{"compound": "Bi2Ba3F12", "space_group": "P1", "method": "r2SCAN shifted to the HSE06 gap+SOC", "refractive index at 589 nm in a direction 46° from the b axis": 1.64, "RI at 589 nm (vibration direction 19° from a)": 1.67, "refractive index (589 nm, 7° from c)": 1.68}
{"compound": "olivine-type lithium lutetium silicate", "method": "r2SCAN shifted to the HSE06 gap", "refractive index along the a axis at 589 nm": 1.75, "RI at 589 nm (along b)": 1.73, "index of refraction for c-polarized light (589 nm)": 1.72}
{"compound": "Pb2SeI2", "space_group": "R-3m", "method": "r2SCAN shifted to the HSE06 gap+SOC", "RI at 589 nm (polarization ⊥ c)": 4.30, "index of refraction for c-polarized light (589 nm)": 3.97}
{"compound": "KNdSiSe4", "space_group": "P21", "method": "r2SCAN+rVV10 shifted to the HSE06 gap", "refractive index at 589 nm nearly normal to the ab plane": 2.39, "RI at 589 nm (along b)": 2.46, "RI at 589 nm (vibration direction 6° from a)": 2.52}
{"compound": "LiGeF3", "space_group": "R-3", "method": "r2SCAN+rVV10 shifted to the HSE06 gap", "RI at 589 nm (polarization ⊥ c)": 1.66, "index of refraction for c-polarized light (589 nm)": 1.58}
{"compound": "BiSrBaAt", "space_group": "R3m", "method": "r2SCAN shifted to the HSE06 gap+SOC", "RI at 589 nm (polarization ⊥ c)": 2.78, "index of refraction for c-polarized light (589 nm)": 3.21}
{"compound": "MgSr2AsP", "space_group": "Cmc2_1", "method": "r2SCAN+rVV10 shifted to the HSE06 gap", "refractive index along the a axis at 589 nm": 3.13, "RI at 589 nm (along b)": 3.06, "index of refraction for c-polarized light (589 nm)": 3.14}
{"compound": "SnCaSr2Se4", "space_group": "P2/m", "method": "r2SCAN+rVV10 shifted to the HSE06 gap", "RI at 589 nm (vibration direction 7° from a)": 2.78, "refractive index at 589 nm nearly normal to the ab plane": 2.83, "RI at 589 nm (along b)": 2.84}
{"compound": "CaTi2O4-type iron chromite", "method": "r2SCAN+U shifted to the HSE06 gap", "refractive index along the a axis at 589 nm": 2.39, "RI at 589 nm (along b)": 2.43, "index of refraction for c-polarized light (589 nm)": 2.35, "lab value": "FeCr2O4 (chromite, Fd-3m): refractive index = 2.16 (at 589 nm), refractive index = 2.12 (at 589 nm, synthetic end member)"}
{"compound": "Sr6AsP2N", "space_group": "P2_1/c", "method": "r2SCAN+rVV10 shifted to the HSE06 gap", "RI at 589 nm (almost normal to the bc plane)": 3.07, "refractive index (589 nm, 3° from c)": 3.27, "RI at 589 nm (along b)": 3.41}
{"compound": "AgYCaSe3", "space_group": "P2_1/m", "method": "r2SCAN shifted to the HSE06 gap", "index of refraction at 589 nm for light polarized perpendicular to the ab-plane": 2.81, "RI at 589 nm (along b)": 2.86, "refractive index along the a axis at 589 nm": 2.86}
{"compound": "TlCs2SbF6", "space_group": "R3", "method": "r2SCAN shifted to the HSE06 gap", "RI at 589 nm (polarization ⊥ c)": 1.71, "index of refraction for c-polarized light (589 nm)": 1.68}